- cubic HfNb3C4 in Pm-3m, no. 221: r2SCAN cell volume per atom 11.5 Å³ per atom
- chalcopyrite lithium selenoindate: r2SCAN cell volume per atom 26.3 Å³ per atom